{"formula": "NaCu2VSe4", "sg": "P-42m", "xc": "HISS+SOC", "c33 [GPa]": 32.75, "c44 [GPa]": 0.63, "isotropic Poisson ratio (VRH)": 0.361}